According to DFT (r2SCAN), NaBiS2 [R-3m, rhombohedral] has a ρ of 5.144 g/cm3, an average distance from each atom to its closest neighbor of 2.859 angstrom, a lattice parameter along the a axis of 4.044 angstrom, a c of 20.25 angstrom and an average S-site bond length (6 nearest neighbors) of 2.881 angstrom.
At the DFT (r2SCAN) level, Rb4H3I [Pm-3m] shows a ρ of 2.557 g/cm3, an average distance from each atom to its closest neighbor of 3.371 angstrom, a lattice parameter along the a axis of 6.741 angstrom, a mean separation ⟨d⟩ between iodine and its 6 closest neighbors of 3.371 angstrom and a mean separation ⟨d⟩ between hydrogen and its 6 closest neighbors of 3.371 angstrom.
According to DFT-PBEsol, Zn2Y [P6/mmm, hexagonal] has a ρ of 6.293 g/cm3, an average distance from each atom to its closest neighbor of 2.716 angstrom, a lattice parameter along the a axis of 4.397 angstrom, a c of 3.462 angstrom and an average Zn-site bond length (11 nearest neighbors) of 2.998 angstrom.
According to DFT (r2SCAN), Mg2BeS3 [Cc, monoclinic] has a ρ of 2.172 g/cm3, an average distance from each atom to its closest neighbor of 2.233 angstrom, a lattice parameter along the a axis of 6.578 angstrom, a unit-cell edge length b of 11.56 angstrom, a c of 6.509 angstrom and a ∠(a, c) of the conventional cell of 108.1 deg.